Task: estimate the PBEsol result for PbZrO4 (space group I41/a).
Answer: cell volume per atom 12.1 A^3/atom